crystal & symmetry & system & method & remark & result \\
\hline
Hg8Cd3TaTe8S4 & Cm & - & r²SCAN+rVV10 & - & largest site-resolved magnetic moment 0.69 μB; magnetic polarization J 0.00 T; absolute spin polarisation at the Fermi level 0.00 %; ferromagnetic stabilization energy relative to the lowest competing magnetic order -30 meV per magnetic atom \\
Cr2Te4O11 & P21/c & - & r²SCAN+U, with faces that a learned potential relaxed and DFT didn't & - & formation energy of a 5 nm nanoparticle from MLIP-relaxed slabs (no DFT relaxation) -1.410 eV per atom \\
ordered Sn0.5Ge0.5Te & Pm & - & DFT-HSE06 & - & computed band gap 0.33 eV \\
hcp Eu & P63/mmc & - & DFT-r2SCAN & - & E_form 0.01 eV per atom \\
HfGeTe & P4/nmm & - & DFT-r2SCAN & - & net spin moment 0.00 μB/atom \\
Bi5S8 & F-43m & - & r²SCAN+rVV10 & the magnetic order is undecided & largest site-resolved magnetic moment 0.11 μB; magnetic polarization J 0.03 T; absolute spin polarisation at the Fermi level 40 % \\
Mg3HgSe4 & P-43m & (110) surface & r²SCAN+rVV10 & - & specific surface energy 0.55 J/m2 \\
copper tantalum telluride & I-42m & - & the study of doping limits (r²SCAN+rVV10, against HSE06's band edges) & - & n-type doping limit below the CBM 0.06 eV \\
Zr3GeO8 & I-42m & - & DFT-r2SCAN & - & elongation of the equilibrium morphology 1; flatness of the Wulff construction 1.12; area fraction of the dominant facet family in the Wulff shape 36 %; area-weighted mean surface energy from the Wulff construction 1.54 J/m2; ΔEf (5 nm particle) -3.137 eV per atom; sphericity Ψ of the equilibrium particle shape 0.958 \\
aluminum monoselenide & P63/mmc & - & optB86b-vdW & - & V/N 25.1 Å³ per atom \\
Ga4SnSb2Te & I-42m & - & DFT-HSE06 & - & computed direct band gap 0.79 eV; computed electronic band gap Eg with SOC included 0.57 eV \\
Lu8Y7FeO16(O2)8 & Cm & - & DFT-r2SCAN & the magnetic order is undecided & largest site-resolved magnetic moment 3.89 μB; magnetic polarization J 0.10 T; ferromagnetic stabilization energy relative to the lowest competing magnetic order 0.0 meV per magnetic atom \\